First-principles data

When a neutral vacant palladium site (site 4 of 4) in In2CuPd9 [P4/mmm] (periodic cell with 24 atoms) is calculated with HSE06, the DOS near E_F (about ±0.4 eV) is 0.496 states/eV per atom.
We ran r2SCAN+rVV10 on RuTa3Se8 [Cm] and found that its DOS near E_F (about ±0.4 eV) is 0.425 states/eV per atom.
When the (001) surface of CaBi2O4 [C2/m] (12.2 Å film) is calculated with HSE06, the surface energy per unit area is 0.19 J/m².
When a chlorine-for-selenium substitution in SnHfS3Se [P-1] (substituted fraction x = 1/4) is calculated with r2SCAN+D3(BJ), the substitutional energy is -0.45 eV.